Li2Ni2Mo3O12 (Pnma): theory against experiment

Density. Calculations give 4.42 g/cm³ with r2SCAN+U. Experiment gives 4.36 g/cm³ (single crystal).